Computed values

With r2SCAN and r2SCAN+rVV10, we obtain for Zr2Se3S (Pmn21) a largest electro-optic tensor element rij of 4.15 pm/V, a max. electro-optic FOM (n³r) of 91.2 pm/V and a largest electro-optic n³r normalised to the permittivity along the field of 7.09 pm/V.
Calculations on barium platinate (BaPtO₃) (P6₃mc, hexagonal) with r²SCAN yield a largest electro-optic tensor element rij of 1.26 pm/V, a max. electro-optic FOM (n³r) of 17.6 pm/V and a largest electro-optic n³r normalised to the permittivity along the field of 1.13 pm/V.
With r2SCAN and r2SCAN+rVV10, we obtain for ordered In₀.₅Al₀.₅As (R3m, rhombohedral) a largest electro-optic tensor element rij of 2.64 pm/V, a max. electro-optic FOM (n³r) of 82.2 pm/V and a largest electro-optic n³r normalised to the permittivity along the field of 6.73 pm/V.
With r²SCAN, we obtain for cesium neodymium tetraphosphate (CsNdP₄O₁₂) (P2₁, monoclinic) a largest electro-optic tensor element rij of 1.36 pm/V, a max. electro-optic FOM (n³r) of 5.17 pm/V and a largest electro-optic n³r normalised to the permittivity along the field of 0.77 pm/V.
With r²SCAN, we obtain for ZnBe₂Te₃ (Cc, monoclinic) a largest electro-optic tensor element rij of 1.32 pm/V, a max. electro-optic FOM (n³r) of 25.6 pm/V and a largest electro-optic n³r normalised to the permittivity along the field of 2.83 pm/V.
Calculations on BGO (bismuth germanate) with r²SCAN yield a largest electro-optic tensor element rij of 1.09 pm/V, a max. electro-optic FOM (n³r) of 9.36 pm/V, a largest electro-optic n³r normalised to the permittivity along the field of 0.61 pm/V and an optical refractive index of 2.051. In the lab, Bi4Ge3O12 (I-43d) shows a refractive index of 2.1077 (at 589 nm).
With r²SCAN, we obtain for Cu2ZnSiS4 (Pmn21) a largest electro-optic tensor element rij of 1.47 pm/V, a max. electro-optic FOM (n³r) of 26.9 pm/V and a largest electro-optic n³r normalised to the permittivity along the field of 2.97 pm/V.
Calculations on Li10B14O25Cl2 (F23) with r²SCAN yield a largest electro-optic tensor element rij of 0.45 pm/V, a max. electro-optic FOM (n³r) of 1.97 pm/V, a largest electro-optic n³r normalised to the permittivity along the field of 0.24 pm/V and an optical refractive index of 1.641.
Calculations on Cu₃TaTe₂Se₂ (Cmm2, orthorhombic) with r2SCAN and r2SCAN+rVV10 yield a largest electro-optic tensor element rij of 1.61 pm/V, a max. electro-optic FOM (n³r) of 36.2 pm/V and a largest electro-optic n³r normalised to the permittivity along the field of 4.30 pm/V.
Calculations on Cd₄OS₃ (Pmn2₁, orthorhombic) with r²SCAN yield a largest electro-optic tensor element rij of 0.82 pm/V, a max. electro-optic FOM (n³r) of 11.1 pm/V and a largest electro-optic n³r normalised to the permittivity along the field of 1.08 pm/V.
With r2SCAN and r2SCAN+rVV10, we obtain for LiAsF₆·3H₂O (P6₃mc, hexagonal) a largest electro-optic tensor element rij of 1.01 pm/V, a max. electro-optic FOM (n³r) of 2.79 pm/V and a largest electro-optic n³r normalised to the permittivity along the field of 0.43 pm/V.
With r2SCAN and r2SCAN+rVV10, we obtain for Ba₂ZnHfS₅ (Cmc2₁, orthorhombic) a largest electro-optic tensor element rij of 1.63 pm/V, a max. electro-optic FOM (n³r) of 22.8 pm/V and a largest electro-optic n³r normalised to the permittivity along the field of 1.38 pm/V.
Calculations on WMo3Se2S6 (P3m1) with r2SCAN and r2SCAN+rVV10 yield a largest electro-optic tensor element rij of 0.20 pm/V, a max. electro-optic FOM (n³r) of 8.78 pm/V and a largest electro-optic n³r normalised to the permittivity along the field of 0.71 pm/V.
With r²SCAN, we obtain for ZnGa₄As₄S (R3m, rhombohedral) a largest electro-optic tensor element rij of 2.76 pm/V, a max. electro-optic FOM (n³r) of 90.1 pm/V and a largest electro-optic n³r normalised to the permittivity along the field of 7.09 pm/V.
Calculations on Bi₂Te₂S (R3m, rhombohedral) with r2SCAN and r2SCAN+rVV10 yield a largest electro-optic tensor element rij of 9.90 pm/V, a max. electro-optic FOM (n³r) of 503 pm/V and a largest electro-optic n³r normalised to the permittivity along the field of 26.5 pm/V.
Calculations on lead formate (C₂H₂O₄Pb) (P2₁2₁2₁, orthorhombic) with r2SCAN and r2SCAN+rVV10 yield a largest electro-optic tensor element rij of 1.26 pm/V, a max. electro-optic FOM (n³r) of 7.82 pm/V and a largest electro-optic n³r normalised to the permittivity along the field of 0.57 pm/V.
Calculations on Au2(SeO3)2(SeO4) (Cmc21) with r2SCAN and r2SCAN+rVV10 yield a largest electro-optic tensor element rij of 1.84 pm/V, a max. electro-optic FOM (n³r) of 11.5 pm/V and a largest electro-optic n³r normalised to the permittivity along the field of 2.66 pm/V.
With r²SCAN, we obtain for Zn₂VIO₇ (Pc, monoclinic) a largest electro-optic tensor element rij of 5.71 pm/V, a max. electro-optic FOM (n³r) of 47.4 pm/V and a largest electro-optic n³r normalised to the permittivity along the field of 3.21 pm/V.
With r²SCAN, we obtain for LiMgAlF₆ (P321, trigonal) a largest electro-optic tensor element rij of 0.08 pm/V, a max. electro-optic FOM (n³r) of 0.23 pm/V and a largest electro-optic n³r normalised to the permittivity along the field of 0.04 pm/V.
Calculations on HfP2Se6 (R3) with r2SCAN and r2SCAN+rVV10 yield a largest electro-optic tensor element rij of 1.27 pm/V, a max. electro-optic FOM (n³r) of 28.9 pm/V and a largest electro-optic n³r normalised to the permittivity along the field of 2.45 pm/V.
Calculations on KNaTeO3·3H2O (P31c) with r²SCAN yield a largest electro-optic tensor element rij of 1.34 pm/V, a max. electro-optic FOM (n³r) of 5.61 pm/V and a largest electro-optic n³r normalised to the permittivity along the field of 1.04 pm/V.
Calculations on La₂GeMoO₈ (I-4, tetragonal) with r²SCAN yield a largest electro-optic tensor element rij of 4.03 pm/V, a max. electro-optic FOM (n³r) of 35.6 pm/V and a largest electro-optic n³r normalised to the permittivity along the field of 2.16 pm/V.
Calculations on YInS₃ (Ama2, orthorhombic) with r2SCAN and r2SCAN+rVV10 yield a largest electro-optic tensor element rij of 4.28 pm/V, a max. electro-optic FOM (n³r) of 55.6 pm/V and a largest electro-optic n³r normalised to the permittivity along the field of 5.06 pm/V.
With r²SCAN, we obtain for chalcopyrite-type zinc tin phosphide a largest electro-optic tensor element rij of 2.88 pm/V, a max. electro-optic FOM (n³r) of 98.8 pm/V and a largest electro-optic n³r normalised to the permittivity along the field of 7.71 pm/V.
Calculations on CuAuIn2S4 (Fmm2) with r²SCAN yield a largest electro-optic tensor element rij of 7.35 pm/V, a max. electro-optic FOM (n³r) of 145 pm/V and a largest electro-optic n³r normalised to the permittivity along the field of 12.9 pm/V.
With r²SCAN, we obtain for CaZn3O4 (Cm) a largest electro-optic tensor element rij of 1.88 pm/V, a max. electro-optic FOM (n³r) of 14.9 pm/V and a largest electro-optic n³r normalised to the permittivity along the field of 1.62 pm/V.
With r²SCAN, we obtain for BaZrGe₂O₇ (C2, monoclinic) a largest electro-optic tensor element rij of 3.09 pm/V, a max. electro-optic FOM (n³r) of 20.1 pm/V and a largest electro-optic n³r normalised to the permittivity along the field of 1.69 pm/V.
With r²SCAN, we obtain for Ca2Ge7O16 (P-4b2) a largest electro-optic tensor element rij of 0.29 pm/V, a max. electro-optic FOM (n³r) of 1.77 pm/V and a largest electro-optic n³r normalised to the permittivity along the field of 0.19 pm/V.
Calculations on KMgBO₃ (P2₁3, cubic) with r²SCAN yield a largest electro-optic tensor element rij of 0.10 pm/V, a max. electro-optic FOM (n³r) of 0.36 pm/V, a largest electro-optic n³r normalised to the permittivity along the field of 0.06 pm/V and an optical refractive index of 1.54.
Calculations on Ca₂Ga₂SiO₆(OH)₂ (I-42m, tetragonal) with r²SCAN yield a largest electro-optic tensor element rij of 1.12 pm/V, a max. electro-optic FOM (n³r) of 5.47 pm/V and a largest electro-optic n³r normalised to the permittivity along the field of 0.72 pm/V.
Calculations on SrCaMgAs₂ (Cmc2₁, orthorhombic) with r2SCAN and r2SCAN+rVV10 yield a largest electro-optic tensor element rij of 2.29 pm/V, a max. electro-optic FOM (n³r) of 48.6 pm/V and a largest electro-optic n³r normalised to the permittivity along the field of 2.88 pm/V.
Calculations on Nb₂FeNiSn₂ (I-42d, tetragonal) with r²SCAN yield a largest electro-optic tensor element rij of 2.78 pm/V, a max. electro-optic FOM (n³r) of 331 pm/V and a largest electro-optic n³r normalised to the permittivity along the field of 8.57 pm/V.